First-principles data

CdB2O4 [Pca2_1, no. 29] was studied in r2SCANh, where its formation energy from the elements equals -2.2 eV/atom.

Within r2SCAN+rVV10, Ca4SbPO [P4/nmm, no. 129] is found to have a formation energy from the elements of -1.8 eV/atom.

RaBa2Cl6 [Immm] was studied in r2SCAN0, where its formation energy from the elements equals -3.0 eV/atom.

Within r2SCAN+rVV10, Mg3IBr5 [P31m, no. 157] is found to have a formation energy from the elements of -1.6 eV/atom.

SrPtP [P6_3/mmc, no. 194] was studied in r2SCAN, where its formation energy from the elements equals -1.2 eV/atom.

Within r2SCAN, PbTcO4 [I4_1/a, no. 88] is found to have a formation energy from the elements of -1.5 eV/atom.

Co3Si [Fm-3m, no. 225] was studied in r2SCAN, where its formation energy from the elements equals -0.2 eV/atom.

Within PBE, CaBeGe [P4/nmm, no. 129] is found to have a formation energy from the elements of -0.4 eV/atom.

Within r2SCAN+U, LiNbVF6 [P4_2nm, no. 102] is found to have a formation energy from the elements of -3.0 eV/atom.

Within r2SCAN+rVV10, InSe [I-42d] is found to have a formation energy from the elements of -0.5 eV/atom. When InSe (phase not stated) is measured, the formation enthalpy is -28.2 kcal/mol (298 K, combustion calorimetry).

Within r2SCANh, LuFeO3 [Cmcm, no. 63] is found to have a formation energy from the elements of -2.8 eV/atom.

Ho3Mg3RhAu2 [P-62m, no. 189] was studied in PBE, where its formation energy from the elements equals -0.7 eV/atom.